Calculated properties

formula, space group, case, theory, remark, result
Ga2PdRu, "Fm-3m, #225", -, DFT-PBEsol, -, compression modulus 196 GPa
HfBaAs2, "R-3m, #166", "(11-20) facet, 4.0 Å thick film", mBEEF, doubtful: it includes the strain energy of another functional's geometry, surface energy 0.46 J/m^2
Ti2TaNbC4, Pmmm, "neutral C vacancy (next to 2 Nb, 2 Ta and 2 Ti), 32-atom cell", r²SCAN+SOC, -, average DOS within approximately ±0.4 eV of the Fermi level 0.283 states/eV per atom
BeZnS2, Cm, -, DFT (r2SCAN), -, ΔH_f -1.10 eV/atom
FeScLa2O6, "P-1, #2", "neutral Li in an interstitial position (Li_{i}), 30 atoms per supercell", hybrid DFT (HSE06), not the ground state, calculated maximum gap around the Fermi energy 1.248 eV; calculated occupied-unoccupied gap 0.336 eV; M_tot per cell 14 μ_B; maximum site-projected spin moment 4.138 μ_B
IrZnF6, "R-3, #148", "neutral Ir-on-Zn antisite defect (IrZn), 32-atom supercell, referenced to the pure elements", MACE-MPA-0 (machine-learned potential), -, formation energy 4.22 eV
SrIr2In2, I4/mmm, -, SevenNet-l3i5 (machine-learned potential), -, ΔH_f -0.28 eV/atom
Au5Y3, "P-62m, #189", "(10-10) facet, 6.3 Å thick film", N12, -, calculated E_gap 0.00 eV
Hf4MgS8, "C2/m, #12", -, vdW-DF3-opt2, -, average DOS within approximately ±0.4 eV of the Fermi level 0.351 states/eV per atom
MoGe5N8, "Pm, #6", middle pair, PBEsol+SOC, -, M_tot per cell 2.082 μ_B; maximum site-projected spin moment 1.733 μ_B; largest absolute orbital contribution to an atom's magnetic moment 0.041 μ_B
Mn3Sr2As2O2, "I4/mmm, #139", "(100) facet, 3.9 Å thick film", vdW-DF, -, spin polarization P close to the Fermi level -53.57 %; maximum site-projected spin moment 4.024 μ_B
Sc2Fe3Ir, R-3m, "neutral Sc vacancy, 24-atom cell", DFT-PBEsol, -, average DOS within approximately ±0.4 eV of the Fermi level 0.936 states/eV per atom; spin polarization P close to the Fermi level -17.90 %; M_tot per cell 19.25 μ_B; maximum site-projected spin moment 1.885 μ_B
ZnAgCaSi2, "I-4m2, #119", "Mg incorporated on the Ag sublattice (MgAg), sublattice concentration 1/5", hybrid DFT (HSE06), -, average DOS within approximately ±0.4 eV of the Fermi level 0.150 states/eV per atom
AlCuTi, "Amm2, #38", "neutral Cu-on-Ti antisite defect (CuTi) (next to 5 Al, 7 Cu and 4 Ti), 36 atoms per supercell", DFT (r2SCAN), -, "avg. 1NN radial relaxation around the defect (+ outward, − inward) -0.007 Å; maximum host-atom displacement Δr_max 0.061 Å"
AlB3N4, "P-43m, #215", -, DFT (r2SCAN), -, a-axis lattice constant 3.823 Å
ZrAg2, I4/mmm, -, TM, doubtful: it includes the strain energy of another functional's geometry, ΔH_f -0.04 eV/atom